Simulation summary

NbSn₂ (No. 139) was studied in PBEsol, where its ab-plane ρ × λ equals 15.19 10⁻¹⁶ Ω m² and its ρλ along the c-axis equals 22.93 10⁻¹⁶ Ω m².

Within r²SCAN+rVV10, TiNbAl₂ (No. 123) is found to have an ab-plane ρ × λ of 11.19 10⁻¹⁶ Ω m² and a ρλ along the c-axis of 9.445 10⁻¹⁶ Ω m².

Al₂Y (No. 139) (cell parameters taken from Mg₂Y) was studied in PBEsol, where its ab-plane ρ × λ equals 8.758 10⁻¹⁶ Ω m² and its ρλ along the c-axis equals 12.45 10⁻¹⁶ Ω m².

Within r2SCAN, Au2AgSn (I-4m2) is found to have an ab-plane ρ × λ of 11.76 10⁻¹⁶ Ω m² and a ρλ along the c-axis of 19.38 10⁻¹⁶ Ω m².

Within r2SCAN, W₂IrPt (No. 123) is found to have an ab-plane ρ × λ of 7.665 10⁻¹⁶ Ω m², a ρλ along the c-axis of 18.59 10⁻¹⁶ Ω m² and a ΔE (vs. Pmm2 phase) of 42.12 meV/atom.

Within PBEsol, CdZr (P4/nmm) is found to have an ab-plane ρ × λ of 11.06 10⁻¹⁶ Ω m² and a ρλ along the c-axis of 16.49 10⁻¹⁶ Ω m².

HfTiWSn (P4mm) was studied in r2SCAN, where its ab-plane ρ × λ equals 19.93 10⁻¹⁶ Ω m² and its ρλ along the c-axis equals 15.61 10⁻¹⁶ Ω m².

LaYAg2 (P4/mmm) was studied in PBEsol, where its ab-plane ρ × λ equals 10.76 10⁻¹⁶ Ω m² and its ρλ along the c-axis equals 16.94 10⁻¹⁶ Ω m².

Within PBEsol, BaMg2Cu2 (I4/mmm) is found to have an ab-plane ρ × λ of 13.84 10⁻¹⁶ Ω m², a ρλ along the c-axis of 12.65 10⁻¹⁶ Ω m², a Poisson's ratio (Voigt–Reuss–Hill average) of 0.315, an aggregate compressional wave velocity V_P of 3.786 km s⁻¹, an isotropic aggregate V_S of 1.968 km s⁻¹ and a Debye temperature Θ_D from the average sound velocity of 231.5 K.

Within PBEsol, Y₂LaGaN (No. 123) is found to have an ab-plane ρ × λ of 22.57 10⁻¹⁶ Ω m², a ρλ along the c-axis of 21.13 10⁻¹⁶ Ω m², a Poisson's ratio (Voigt–Reuss–Hill average) of 0.229, an aggregate compressional wave velocity V_P of 5.209 km s⁻¹, an isotropic aggregate V_S of 3.088 km s⁻¹ and a Debye temperature Θ_D from the average sound velocity of 362.0 K.

CaMgRh2Ge2 (P-3m1) was studied in PBEsol, where its ab-plane ρ × λ equals 10.80 10⁻¹⁶ Ω m², its ρλ along the c-axis equals 19.40 10⁻¹⁶ Ω m², its Poisson's ratio (Voigt–Reuss–Hill average) equals 0.267, its aggregate compressional wave velocity V_P equals 4.744 km s⁻¹, its isotropic aggregate V_S equals 2.675 km s⁻¹ and its Debye temperature Θ_D from the average sound velocity equals 339.3 K.

Within PBEsol, Sc₃Ru₂Al (No. 123) is found to have an ab-plane ρ × λ of 9.946 10⁻¹⁶ Ω m², a ρλ along the c-axis of 15.12 10⁻¹⁶ Ω m², a Poisson's ratio (Voigt–Reuss–Hill average) of 0.285, an aggregate compressional wave velocity V_P of 5.810 km s⁻¹, an isotropic aggregate V_S of 3.188 km s⁻¹ and a Debye temperature Θ_D from the average sound velocity of 411.7 K.

Within r2SCAN, LaScCu₂ (No. 123) is found to have an ab-plane ρ × λ of 9.713 10⁻¹⁶ Ω m² and a ρλ along the c-axis of 13.38 10⁻¹⁶ Ω m².

CaMgGe (No. 194) was studied in r2SCAN, where its ab-plane ρ × λ equals 86.53 10⁻¹⁶ Ω m², its ρλ along the c-axis equals 74.50 10⁻¹⁶ Ω m², its Poisson's ratio (Voigt–Reuss–Hill average) equals 0.184, its aggregate compressional wave velocity V_P equals 5.287 km s⁻¹, its isotropic aggregate V_S equals 3.289 km s⁻¹ and its Debye temperature Θ_D from the average sound velocity equals 377.7 K.

Within r2SCAN, NbS (No. 187) is found to have an ab-plane ρ × λ of 9.797 10⁻¹⁶ Ω m², a ρλ along the c-axis of 6.412 10⁻¹⁶ Ω m² and a relative energy E_rel vs. the NiAs-type polymorph of 1.72 meV/atom.

Within PBEsol, ZnScSe₂ (No. 123) (cell parameters taken from MgScSe₂) is found to have an ab-plane ρ × λ of 12.95 10⁻¹⁶ Ω m² and a ρλ along the c-axis of 16.63 10⁻¹⁶ Ω m².

LaRhSi₂ (No. 166) was studied in r2SCAN, where its ab-plane ρ × λ equals 16.16 10⁻¹⁶ Ω m² and its ρλ along the c-axis equals 30.19 10⁻¹⁶ Ω m².

Within PBEsol, La₂NiInC (No. 123) is found to have an ab-plane ρ × λ of 21.45 10⁻¹⁶ Ω m², a ρλ along the c-axis of 10.01 10⁻¹⁶ Ω m², a Poisson's ratio (Voigt–Reuss–Hill average) of 0.330, an aggregate compressional wave velocity V_P of 4.258 km s⁻¹, an isotropic aggregate V_S of 2.146 km s⁻¹ and a Debye temperature Θ_D from the average sound velocity of 256.9 K.

PtCdAgZn (No. 99) was studied in PBEsol, where its ab-plane ρ × λ equals 10.91 10⁻¹⁶ Ω m², its ρλ along the c-axis equals 10.22 10⁻¹⁶ Ω m², its Poisson's ratio (Voigt–Reuss–Hill average) equals 0.378, its aggregate compressional wave velocity V_P equals 3.556 km s⁻¹, its isotropic aggregate V_S equals 1.576 km s⁻¹ and its Debye temperature Θ_D from the average sound velocity equals 208.9 K.

Within PBEsol, LaRu₂Si₂B (No. 123) is found to have an ab-plane ρ × λ of 20.88 10⁻¹⁶ Ω m², a ρλ along the c-axis of 11.57 10⁻¹⁶ Ω m², a Poisson's ratio (Voigt–Reuss–Hill average) of 0.236, an aggregate compressional wave velocity V_P of 6.693 km s⁻¹, an isotropic aggregate V_S of 3.932 km s⁻¹ and a Debye temperature Θ_D from the average sound velocity of 522.8 K.

Within PBEsol, ordered Sr₀.₅Ca₀.₅ (No. 166) is found to have an ab-plane ρ × λ of 19.98 10⁻¹⁶ Ω m² and a ρλ along the c-axis of 19.81 10⁻¹⁶ Ω m².

LaAuCuGa (No. 160) (cell parameters taken from LaNiCuGa) was studied in r2SCAN, where its ab-plane ρ × λ equals 9.613 10⁻¹⁶ Ω m² and its ρλ along the c-axis equals 28.31 10⁻¹⁶ Ω m².

Within PBEsol, SrAgZnGa (No. 160) is found to have an ab-plane ρ × λ of 11.62 10⁻¹⁶ Ω m², a Poisson's ratio (Voigt–Reuss–Hill average) of 0.299, an aggregate compressional wave velocity V_P of 3.578 km s⁻¹, an isotropic aggregate V_S of 1.916 km s⁻¹ and a Debye temperature Θ_D from the average sound velocity of 223.7 K.

Ta4AlGa (I422) was studied in PBEsol, where its ab-plane ρ × λ equals 17.10 10⁻¹⁶ Ω m², its ρλ along the c-axis equals 9.814 10⁻¹⁶ Ω m², its Poisson's ratio (Voigt–Reuss–Hill average) equals 0.247, its aggregate compressional wave velocity V_P equals 5.116 km s⁻¹, its isotropic aggregate V_S equals 2.967 km s⁻¹ and its Debye temperature Θ_D from the average sound velocity equals 383.9 K.